Simulation summary

With LDA on r2SCAN+rVV10 geometries, we obtain for a free-standing (001) film of 6 cation layers cut from polar orthorhombic (Pca21) Hf0.5Zr0.5O2 (polar axis c, Hf and Zr in alternate planes, 1×2 cell, with 2 × (OH⁻ added on the positive face and H⁺ added on the negative face), doped with 1 N for O and 1 F for O per 53 Å² cell, dopants in the middle layers) (remark: not checked against measurements) an E$_{sol}$, N from HF and NH$_3$, H$_2$O given off of 1.735 eV per N.